First-principles data

At the DFT-r2SCAN level, Rh (space group #225) ((110) equi-biaxial tensile straining with free Poisson relaxation perpendicular to the plane) (remark: run without spin, though a magnetic state lies lower at the highest stress) shows a length of the most stretched Rh–Rh bond at 0% biaxial strain of 2.687 Å, a length of the most stretched Rh–Rh bond at 0.8% biaxial strain of 2.709 Å, a length of the most stretched Rh–Rh bond at 2% biaxial strain of 2.741 Å, a length of the most stretched Rh–Rh bond at 4% biaxial strain of 2.795 Å, a length of the most stretched Rh–Rh bond at 6% biaxial strain of 2.848 Å and a length of the most stretched Rh–Rh bond at 8% biaxial strain of 2.902 Å.